Q: What does rev-vdW-DF2 give for RaGa$_{2}$Br$_{6}$ in R3?
A: The hole eff. mass (directional harmonic avg.) is 2.369 m0.

Q: What does r2SCAN+SOC give for Zn substituting for Mg in MgLaNi2P2 in P-3m1 (1 in 4)?
A: The substitution energy is 0.78 eV.

Task: estimate the CHGNet 0.3.0 (machine-learned potential) result for SrFe$_{2}$ZrO$_{6}$ in Pmn2$_{1}$ (remark: not the ground state).
Answer: lowest zone-centre optic mode frequency (negative when imaginary) 89.30 1/cm

Q: What does r2SCAN give for Mg$_{2}$Pb$_{3}$S$_{5}$ in C2/m?
A: The lattice parameter a is 6.891 angstrom, the cell length b is 3.979 angstrom and the cell length c is 16.89 angstrom.

Q: What does WC give for an YLuO$_{3}$(11$\bar{2}$0) slab in R3c (d$_{slab}$ = 8.5 Å)?
A: The E$_{vac}$ − E$_{CBM}$ is 2.08 eV.

Q: What does r2SCAN give for CdAt$_{2}$ in Fdd2?
A: The CBM effective mass is 0.22 m0.

Q: What does r2SCAN give for a neutral V$_{As}$ center in K$_{3}$Au$_{3}$As$_{2}$ in R$\bar{3}$m (32 atoms per supercell)?
A: The avg. 1NN radial relaxation around the defect (+ outward, − inward) is 0.094 angstrom and the maximum host-atom displacement Δr$_{max}$ is 0.400 angstrom.

Q: What does PBEsol give for Ni substituting for Ir (NiIr) (site 2 of 2) in Ir6CrTi in No. 187 (substitution level 1/18)?
A: The electronic density of states near the Fermi level (within about 0.4 eV) is 0.632 states/eV per atom.